First-principles data

Ag3Mg2Y (P-3m1, No. 164) by r2SCAN meta-GGA => ΔE_f -0.2 eV/atom
AlMn2ThGe (I4mm, No. 107) by r2SCAN meta-GGA => ΔE_f -0.4 eV/atom
HfK4S4 (P-42_1c, No. 114) by r²SCAN+rVV10 => ΔE_f -1.6 eV/atom
Cs2AgP (Cmcm) by r2SCAN meta-GGA => ΔE_f -0.4 eV/atom
AcBi2NiTcO9 (P21) by r²SCAN+U => ΔE_f -1.9 eV/atom
FePd(CN)2 (R-3m) by r2SCAN meta-GGA => ΔE_f 0.3 eV/atom
BeNbH7 (I4/mmm, No. 139) by r2SCAN meta-GGA => ΔE_f 0.0 eV/atom
InMnCl3 (Pm-3m, No. 221) by r²SCAN+U+rVV10 => ΔE_f -1.3 eV/atom
CsCrI3 (C2/c) by r2SCAN meta-GGA => ΔE_f -1.1 eV/atom
YCs2IO6 (Fm-3m, No. 225) by r²SCAN+rVV10 => ΔE_f -1.8 eV/atom
AlSbO2F4 (P2_1/c, No. 14) by r2SCAN meta-GGA => ΔE_f -2.8 eV/atom
sodium copper trifluoride (Pnma, No. 62) by r2SCAN meta-GGA => ΔE_f -2.3 eV/atom